{"compound": "orthorhombic Ga3AlAs4", "space_group": "Pmm2", "system": "substitutional zinc impurity at the gallium site (site 2 of 2), 1 in 12", "method": "DFT (PBEsol)", "calculated widest gap near the Fermi level [eV]": 0.721, "calculated gap between filled and empty levels [eV]": 0.000, "experiment": "Ga0.75Al0.25As (alloy, F-43m): band gap = 1.81 eV (film, 300 K, direct, reflectivity)"}
{"compound": "Cd5S2Se2Te", "space_group": "I-4m2", "method": "DFT (PBEsol)", "hole mass (harmonic mean over directions) [m_e]": 0.165, "shear modulus (Hill average) [GPa]": 15.72, "Young's modulus (Hill average) [GPa]": 42.93, "elastic constant C11 [GPa]": 81.15, "elastic constant C12 [GPa]": 33.60}
{"compound": "monoclinic Sn4GeSeTe4", "space_group": "Cm", "system": "neutral germanium on the tin site (site 4 of 4), 30-atom cell, from the pure elements", "method": "revPBE", "remark": "doubtful: it includes the strain energy of another functional's geometry", "formation energy [eV]": 0.24}
{"compound": "(010) FeB-type LaSi surface", "space_group": "Pnma", "system": "4.0 Å film", "method": "DFT (PBEsol)", "electron affinity [eV]": 2.42}
{"compound": "monoclinic HgZn3Te2Se2", "space_group": "Cm", "method": "r2SCAN meta-GGA", "mean distance from Se to its 4 nearest neighbours [Å]": 2.543, "mean distance from Te to its 4 nearest neighbours [Å]": 2.680}
{"compound": "orthorhombic In2GaAlAs4", "space_group": "Pmm2", "method": "r2SCAN meta-GGA", "remark": "doubtful: it includes the strain energy of another functional's geometry", "formation energy [eV/atom]": -0.45}
{"compound": "rhombohedral In2TeSe", "space_group": "R3m", "system": "2D sheet, 1 layer", "method": "PW91", "remark": "doubtful", "ionization energy [eV]": 5.39}
{"compound": "orthorhombic CdHgZnTe3", "space_group": "Imm2", "method": "r2SCAN meta-GGA", "formation energy [eV/atom]": -0.43}
{"compound": "cubic NbC", "method": "DFT (PBE)", "density of states within about 0.4 eV of the Fermi level [states/eV per atom]": 0.371}
{"compound": "ZrTeSe", "system": "2D sheet", "method": "DFT (PBE)", "work function [eV]": 4.99}
{"compound": "Ag2CuSn", "space_group": "Pmm2", "method": "PET-OMat-S (machine-learned potential)", "shear modulus (Hill average) [GPa]": 19.57, "Young's modulus (Hill average) [GPa]": 54.33}
{"compound": "TaB", "space_group": "Fm-3m", "system": "(001) surface, 18.4 Å film", "method": "DFT (PBE)", "surface energy [J/m2]": 2.18}